Computed values

Q: What does PET-OMAD-S (machine-learned potential) give for MgCdSSe [P3m1]?
A: The volume is 25.4 Å³ per atom.